{"compound": "Al₄N₃P", "space_group": "No. 156", "system": "at 3 GPa", "method": "HSE06 hybrid DFT", "remark": "without LO-TO splitting", "ω_max(Γ) [1/cm]": 809}
{"compound": "In₅NP₃As", "space_group": "No. 44", "method": "r2SCAN meta-GGA", "unit cell dimension a [Å]": 4.094, "cell parameter along the b axis [Å]": 4.095, "c-axis length [Å]": 28.45, "density [g/cc]": 5.264, "average nearest-neighbor distance [Å]": 2.467, "smallest first-neighbour distance of nitrogen [Å]": 2.281}